Simulation summary

XeF2 adsorbed on bare Cu(100), coverage 0.99 per nm², reacted: split into Xe (on Cu) and 2 × F (on Cu), 2 Xe-F bonds opened by r²SCAN+rVV10 → nonlocal dispersion term of the adsorption energy -0.27 eV
W(NtBu)2(NMe2)2 adsorbed on fluorinated rutile SnO2(110), with 4.7 terminal F and 4.7 bridging F per nm², coverage 0.58 per nm², intact by r²SCAN+rVV10 (remark: the gap nearly closes, so it's sensitive to the cell and method) → nonlocal dispersion term of the adsorption energy -0.93 eV